Simulation summary

When Cd₂Zn₃S₄Se in P1, #1 is calculated with HSE, the average bond length from Zn to its 4 closest atoms is 2.385 Å.
When HgZn₃SSe₃ in Pm, #6 is calculated with GGA-PBEsol, the average bond length from Zn to its 4 closest atoms is 2.430 Å.
When CdZn₃SSeTe₂ in Amm2, #38 is calculated with GGA-PBEsol, the average bond length from Zn to its 4 closest atoms is 2.530 Å.
When GaZn₂AgS₂Se₂ in Cm, #8 is calculated with GGA-PBEsol, the average bond length from Zn to its 4 closest atoms is 2.412 Å.
We ran GGA-PBEsol on HgZn₃Mg₆S₂Te₈ in Cm, #8 and found that its average bond length from Zn to its 4 closest atoms is 2.606 Å and its average bond length from Hg to its 4 closest atoms is 2.722 Å.